| Formula | Space group | Functional | Result |
|---|---|---|---|
| ordered Mo0.75W0.25 | Fm-3m, No. 225 | PBEsol | arithmetic mean of the Voigt and Reuss shear moduli 131.1 GPa; VRH Young's modulus 341.8 GPa; mixing enthalpy (reference states: Mo and W, both in space group Im-3m) -3.908 meV per atom; Hill-averaged Poisson ratio 0.303; polycrystalline P-wave velocity 6.049 km s⁻¹; polycrystalline transverse sound velocity 3.213 km s⁻¹ |
| Mg2S3TeZn2 | Cm, No. 8 | PET-MAD-S 1.6 (machine-learned potential) | arithmetic mean of the Voigt and Reuss shear moduli 24.10 GPa; VRH Young's modulus 63.36 GPa; Hill-averaged Poisson ratio 0.315; polycrystalline P-wave velocity 4.978 km s⁻¹; polycrystalline transverse sound velocity 2.588 km s⁻¹; Debye temperature (elastic) 302.1 K |
| Ba2Pd2SSe3 | Pm, No. 6 | PBEsol | arithmetic mean of the Voigt and Reuss shear moduli 17.23 GPa; VRH Young's modulus 45.30 GPa; maximum zone-centre phonon frequency ω_max of the modelled cell 308.6 cm^-1; ΔH_mix relative to BaPdS2 (Cmcm) and BaPdSe2 (Cmcm) 4.735 meV per atom; Hill-averaged Poisson ratio 0.315; polycrystalline P-wave velocity 3.295 km s⁻¹ |
| K4Pt2Se3Te | Cm, No. 8 | PET-OMAD-S (machine-learned potential) | arithmetic mean of the Voigt and Reuss shear moduli 13.25 GPa; VRH Young's modulus 34.33 GPa; maximum zone-centre phonon frequency ω_max of the modelled cell 208.9 cm^-1; ΔH_mix relative to K2PtTe2 (Immm) and K2PtSe2 (Immm) 9.116 meV per atom; Hill-averaged Poisson ratio 0.295; polycrystalline P-wave velocity 2.895 km s⁻¹ |